{"compound": "Ir7Cr", "space_group": "Fm-3m, No. 225", "system": "+3% biaxial strain in the (111) plane", "method": "MS-PBEl", "net spin moment [μB per atom]": 0.24}
{"compound": "Mg3MnO4", "space_group": "Cmmm", "method": "AM05", "remark": "not the ground state", "net spin moment [μB per atom]": 0.62}
{"compound": "NiCa2N2", "space_group": "I4/mmm, No. 139", "system": "+3.6% shear strain between [001] and [110]", "method": "mBEEF", "net spin moment [μB per atom]": 0.00}
{"compound": "Fe5Hf", "space_group": "F-43m, No. 216", "system": "-2% biaxial strain in the (001) plane", "method": "r2SCAN", "net spin moment [μB per atom]": 1.94}
{"compound": "wolframite-type WNiO4", "system": "+4.5% uniaxial strain along [010]", "method": "r2SCAN", "net spin moment [μB per atom]": 0.33}
{"compound": "V2Sc7Te2", "space_group": "Imm2, No. 44", "method": "r2SCAN", "net spin moment [μB per atom]": 0.46}
{"compound": "MnRh3As4", "space_group": "Pm, No. 6", "method": "LDA", "net spin moment [μB per atom]": 0.14}
{"compound": "CrS", "space_group": "P6_3/mmc, No. 194", "system": "+1.2% biaxial strain in the (0001) plane", "method": "WC", "net spin moment [μB per atom]": 0.00}
{"compound": "MoTa3O8", "space_group": "I4/mmm, No. 139", "method": "r2SCAN", "remark": "doubtful", "net spin moment [μB per atom]": 0.42}
{"compound": "Co5Mo", "space_group": "Cmmm, No. 65", "system": "-1.5% biaxial strain in the (100) plane", "method": "r2SCAN", "net spin moment [μB per atom]": 1.08}
{"compound": "cubic perovskite NiKF3", "method": "AM05+U", "net spin moment [μB per atom]": 0.00}
{"compound": "ReCaF6", "space_group": "R-3m, No. 166", "method": "AM05", "net spin moment [μB per atom]": 0.38}